When Nb-site Ti in NbSn₅ (Pmma, No. 51) (sublattice concentration 1/4) is calculated with BLYP, the DOS within ~0.4 eV of EF is 0.492 states/eV per atom.
When a neutral vacant Hf site in ScHfN (P3m1, No. 156) (27-atom supercell) is calculated with r2SCAN-L, the DOS within ~0.4 eV of EF is 0.708 states/eV per atom.
When Ag₂Cu (P4/mmm, No. 123) is calculated with vdW-DF-C09, the DOS within ~0.4 eV of EF is 0.269 states/eV per atom.
When In-site Cd (site 1 of 2) in InBP₂ (P3m1, No. 156) (sublattice concentration 1/8) is calculated with TASK, the DOS within ~0.4 eV of EF is 0.098 states/eV per atom.
When a neutral vacant Pd site (next to 2 Fe and 10 Pd) in FePd₇ (Fm3̄m, No. 225) (32-atom supercell) is calculated with HSE12s, the DOS within ~0.4 eV of EF is 0.468 states/eV per atom, the spin polarization ratio near the Fermi energy is -67.44 %, the net magnetic moment of the simulation cell (spin only) is 24.41 μB and the maximum local spin moment is 4.057 μB.
When a neutral Al self-interstitial in MgPtAl (Pnma, No. 62) (24-atom supercell) is calculated with r2SCAN, the DOS within ~0.4 eV of EF is 0.303 states/eV per atom.
We ran TM on EuMg₂Sb₂ (P3̄m1, No. 164) and found that its DOS within ~0.4 eV of EF is 1.473 states/eV per atom, its spin polarization ratio near the Fermi energy is 97.33 % and its maximum local spin moment is 6.509 μB.
When Se-site P (next to 1 Bi and 3 In) in In₂BiSe₄ (Imma, No. 74) (sublattice concentration 1/16) is calculated with HSE06, the DOS within ~0.4 eV of EF is 0.191 states/eV per atom.